Computed values

* the gas-phase dissociative ionization e⁻ + HONO → N(OH)⁺ + O + 2 e⁻, parent molecule: nitrous acid: B2GP-PLYP-D3(BJ)//ωB97X-D3(BJ) (remark: this method's mean absolute error is over its lab check's limit) E_th (thermochemical, 0 K) 15.12 eV
* gas-phase dipolar dissociation e⁻ + Au(OH) → Au⁺ + OH⁻ + e⁻: PBE0-D3(BJ)//ωB97X-D3(BJ) (remark: not checked against measurements) E_th (thermochemical, 0 K) 9.95 eV
* reaction AsHBr2(g) + e⁻ → AsHBr⁺(g) + Br⁻(g) + e⁻: r²SCAN-D4//ωB97X-D3(BJ) (remark: not checked against measurements) E_th (thermochemical, 0 K) 8.16 eV
* the gas-phase dissociative electron attachment e⁻ + InMe(NiPr2) → InMe⁻ + NiPr2: r²SCAN-D4//ωB97X-D3(BJ) (remark: not checked against measurements) E_th (thermochemical, 0 K) 0.73 eV
* gas-phase dissociative electron attachment e⁻ + MoCl3(OiPr) → MoCl3 + OiPr⁻: PBE0-D3(BJ)//ωB97X-D3(BJ) (remark: not checked against measurements) E_th (thermochemical, 0 K) 1.71 eV
* EI fragmentation of gaseous Sb(OH) to Sb⁺ (Sb(OH) + e⁻ → Sb⁺ + OH + 2e⁻): ωB97M-V//ωB97X-D3(BJ) (remark: not checked against measurements; an atom's spin-orbit lowering may be too small) E_th (thermochemical, 0 K) 11.64 eV
* the gas-phase dissociative ionization e⁻ + MoMe2 → MoMe + CH3⁺ + 2 e⁻: CCSD(T)//ωB97X-D3(BJ) (remark: not checked against measurements) E_th (thermochemical, 0 K) 12.11 eV
* gas-phase electron-impact dissociative ionization e + WCl3 → WCl2⁺ + Cl + 2e: ωB97M-V//ωB97X-D3(BJ) (remark: not checked against measurements) E_th (thermochemical, 0 K) 12.50 eV
* gas-phase ion-pair formation e⁻ + SiCl2(SMe) → SiCl2⁺ + SMe⁻ + e⁻: B2GP-PLYP-D3(BJ)//ωB97X-D3(BJ) (remark: not checked against measurements) E_th (thermochemical, 0 K) 9.73 eV
* gas-phase dissociative ionization e⁻ + BMe3(AsH3) → BMe2(AsH3) + CH3⁺ + 2 e⁻: B2GP-PLYP-D3(BJ)//ωB97X-D3(BJ) (remark: not checked against measurements) E_th (thermochemical, 0 K) 13.68 eV
* the gas-phase ion-pair formation e⁻ + PdCpF → PdCp⁺ + F⁻ + e⁻: B2GP-PLYP-D3(BJ)//ωB97X-D3(BJ) (remark: not checked against measurements; a ground state's spin is unsure) E_th (thermochemical, 0 K) 7.11 eV
* the gas-phase dissociative ionization e⁻ + SeHEt → SeEt + H⁺ + 2 e⁻: CCSD(T)//ωB97X-D3(BJ) (remark: not checked against measurements) E_th (thermochemical, 0 K) 16.81 eV
* gas-phase negative ion formation via e⁻ + BI2 → BI⁻ + I: r²SCAN-D4//ωB97X-D3(BJ) (remark: not checked against measurements) E_th (thermochemical, 0 K) 1.75 eV
* gas-phase negative ion formation via e⁻ + MoSCl → MoCl⁻ + S: CCSD(T)//ωB97X-D3(BJ) (remark: not checked against measurements; some of this molecule's thresholds have a large triples correction; a ground state's spin is unsure) E_th (thermochemical, 0 K) 3.27 eV
* gas-phase dissociative electron attachment e⁻ + SeH(vinyl) → Se(vinyl) + H⁻: B2GP-PLYP-D3(BJ)//ωB97X-D3(BJ) (remark: not checked against measurements) E_th (thermochemical, 0 K) 2.51 eV
* gas-phase dissociative ionization e⁻ + AlCl2(SMe) → AlCl2⁺ + SMe + 2 e⁻: ωB97M-V//ωB97X-D3(BJ) (remark: not checked against measurements) E_th (thermochemical, 0 K) 11.56 eV
* gas-phase ion-pair formation e⁻ + ZnEt(OMe) → ZnEt⁺ + OCH3⁻ + e⁻: B2GP-PLYP-D3(BJ)//ωB97X-D3(BJ) (remark: not checked against measurements) E_th (thermochemical, 0 K) 9.10 eV
* reaction RhF(CO)2(g) + e⁻ → Rh(CO)2⁺(g) + F⁻(g) + e⁻: CCSD(T)//ωB97X-D3(BJ) (remark: not checked against measurements; a ground state's spin is unsure) E_th (thermochemical, 0 K) 8.93 eV
* reaction PH2(SH)(g) + e⁻ → PH2(g) + SH⁺(g) + 2e⁻: PBE0-D3(BJ)//ωB97X-D3(BJ) (remark: not checked against measurements) E_th (thermochemical, 0 K) 13.15 eV
* reaction BF(OH)2(g) + e⁻ → B(OH)2⁺(g) + F⁻(g) + e⁻: CCSD(T)//ωB97X-D3(BJ) (remark: not checked against measurements) E_th (thermochemical, 0 K) 10.70 eV
* the gas-phase dissociative ionization e⁻ + AlFBr → AlBr + F⁺ + 2 e⁻: B2GP-PLYP-D3(BJ)//ωB97X-D3(BJ) (remark: not checked against measurements) E_th (thermochemical, 0 K) 22.02 eV
* ionizing collision of an electron with a free NO2 molecule producing NO + O⁺ + 2e: r²SCAN-D4//ωB97X-D3(BJ) (remark: not checked against measurements) E_th (thermochemical, 0 K) 17.30 eV
* gas-phase dissociative electron attachment e⁻ + TiCp2Cl → TiCp2 + Cl⁻: PBE0-D3(BJ)//ωB97X-D3(BJ) (remark: not checked against measurements) E_th (thermochemical, 0 K) 0.76 eV
* electron-attachment-induced SH loss from gas-phase Hf(SH)3 giving Hf(SH)2⁻: CCSD(T)//ωB97X-D3(BJ) (remark: not checked against measurements) E_th (thermochemical, 0 K) 2.62 eV